Simulation summary

At the SevenNet-0 (machine-learned potential) level, tetragonal Ba4CuAuAs2 (P4/mmm, tetragonal) (m/n superlattice, m = 1, n = 1) shows a mean atomic volume of 32 Å3/atom. According to RPA@r²SCAN, hexagonal molybdic oxide (P63, hexagonal) has a ΔHf of -1.8 eV/atom. When MoO3 (Pnma) is measured, the formation enthalpy is -755 kJ/mol (298 K).